First-principles data

α-cristobalite SiO2(101) with 4.9 single silanols per nm², reaction O-SiH3* + HCOOH → O-SiH2(O2CH)* + H2 (co-reactant's ligand exchange; following O-H* + SiH3(NiPr2) → O-SiH3* + HNiPr2; the grafted Si is bonded to one O of the surface), 1.63 nm² cell by transition-state theory on RPBE//r²SCAN+rVV10 (remark: r2SCAN+rVV10 missed its lab check on barriers) → log10 of the rate of crossing the barrier in s⁻¹ (from the gas at 1 Torr, per free site, 100 °C) -15.1, log10 of the rate of crossing the barrier in s⁻¹ (from the gas at 1 Torr, per free site, 200 °C) -11.9, log10 of the rate of crossing the barrier in s⁻¹ (from the gas at 1 Torr, per free site, 300 °C) -9.8, log10 of the rate of crossing the barrier in s⁻¹ (from the gas at 1 Torr, per free site, 400 °C) -8.3, log10 of the rate constant of crossing the barrier in s⁻¹ (from the adsorbed state, 100 °C) -7.3, log10 of the rate constant of crossing the barrier in s⁻¹ (from the adsorbed state, 200 °C) -3.4
hydrogen-terminated Ge(001)-2×1 surface, reaction Si3H8(g) + H* → Si2H5* + SiH4(g) (exchange with a surface group; the molecule's Si atom gives one of its own H atoms to the leaving group, and takes the surface's) at a surface Ge atom, 2.56 nm² surface cell by transition-state theory on r²SCAN+rVV10 (remark: not checked against measurements) → log10 of the rate of crossing the barrier in s⁻¹ (from the gas at 1 Torr, per free site, 300 °C) -11.2, log10 of the rate of crossing the barrier in s⁻¹ (from the gas at 1 Torr, per free site, 400 °C) -9.2, log10 of the rate of crossing the barrier in s⁻¹ (from the gas at 1 Torr, per free site, 500 °C) -7.8, log10 of the rate constant of crossing the barrier in s⁻¹ (from the adsorbed state, 300 °C) -2.7, log10 of the rate constant of crossing the barrier in s⁻¹ (from the adsorbed state, 400 °C) -0.4, log10 of the rate constant of crossing the barrier in s⁻¹ (from the adsorbed state, 500 °C) 1.4
Si(100) 2×1 with both atoms of every dimer bearing one Cl, etch step (*Si)2SiCl2 + Br(g) → (*Si)SiBrCl2 + *Si• (Br• breaking the Si-Si back bond; once the site has reacted with 1 Cl2), 1.18 nm² surface cell by transition-state theory on RPBE//r²SCAN+rVV10 (remark: r2SCAN+rVV10 missed its lab check on barriers; includes the strain of a crowded layer; semilocal DFT tends to lower or remove radicals' barriers; the path was followed in a higher electronic state; without the halogen atom's spin-orbit coupling) → log10 of the rate of crossing the barrier in s⁻¹ (from the gas at 1 Torr, per free site, 25 °C) -4.1, log10 of the rate of crossing the barrier in s⁻¹ (from the gas at 1 Torr, per free site, 250 °C) -0.7, log10 of the rate of crossing the barrier in s⁻¹ (from the gas at 1 Torr, per free site, 600 °C) 1.1